Computed values

PBE0-D3(BJ) run on gas-phase reaction TeHMe → TeH + Me finished: Te-C distance to the leaving ligand in the reactant = 2.141 Å, total Wiberg-Mayer bond order to the leaving ligand = 1.01, relaxed force constant of the bond that breaks = 218 N/m, Bader charge on the leaving ligand in the reactant = -0.18 e, electronic dissociation energy to unrelaxed fragments = 285 kJ/mol
PBE0-D3(BJ) run on gas-phase reaction Te(iPr)2 → Te(iPr) + iPr finished: Te-C distance to the leaving ligand in the reactant = 2.166 Å, total Wiberg-Mayer bond order to the leaving ligand = 0.94, relaxed force constant of the bond that breaks = 192 N/m, Bader charge on the leaving ligand in the reactant = -0.17 e, electronic dissociation energy to unrelaxed fragments = 263 kJ/mol